Simulation summary

Within HSE12, AuNbPd14 [P4/mmm, #123] is found to have a density of electronic states g(E) within roughly 0.4 eV on either side of the Fermi level of 0.572 states/eV per atom. Within DFT (r2SCAN), a neutral calcium monovacancy (V(Ca)) in BCaPt3 [Pm, #6] (30-atom cell) is found to have a density of electronic states g(E) within roughly 0.4 eV on either side of the Fermi level of 0.360 states/eV per atom. Within DFT (PBEsol), a neutral iron monovacancy (V(Fe)) in Co2FeHf3 [P-3m1, #164] (36-atom cell) is found to have a density of electronic states g(E) within roughly 0.4 eV on either side of the Fermi level of 0.762 states/eV per atom, a spin polarization near the Fermi level of 14.47 %, a net spin magnetic moment per cell of 9.776 μ_B and a highest spin moment of any atom of 0.913 μ_B. Within r²SCAN+SOC, a silver substitutional on vanadium (Ag(V)) in A15 AuV3 (1 in 24) is found to have a density of electronic states g(E) within roughly 0.4 eV on either side of the Fermi level of 1.213 states/eV per atom. A neutral vanadium monovacancy (v(V)) in GeNi9V2 [P4/mmm, #123] (48-atom cell) was studied in r²SCAN+rVV10, where its density of electronic states g(E) within roughly 0.4 eV on either side of the Fermi level equals 0.795 states/eV per atom, its spin polarization near the Fermi level equals 11.34 %, its net spin magnetic moment per cell equals 1.175 μ_B and its highest spin moment of any atom equals 0.379 μ_B. Ni2Au2In [C2/c] was studied in DFT (r2SCAN), where its density of electronic states g(E) within roughly 0.4 eV on either side of the Fermi level equals 0.618 states/eV per atom. A neutral selenium monovacancy (v(Se)) (next to 1 Fe, 1 Ga and 2 V) in FeGaSe8V3 [R3m, #160] (26-atom cell) was studied in DFT (r2SCAN), where its density of electronic states g(E) within roughly 0.4 eV on either side of the Fermi level equals 0.350 states/eV per atom, its spin polarization near the Fermi level equals 21.99 %, its net spin magnetic moment per cell equals 12.1 μ_B and its highest spin moment of any atom equals 3.122 μ_B. Within WC+SOC, Cr substituting for Ge in A15 V3Ge [Pm-3n] (25% Cr) is found to have a density of electronic states g(E) within roughly 0.4 eV on either side of the Fermi level of 1.101 states/eV per atom.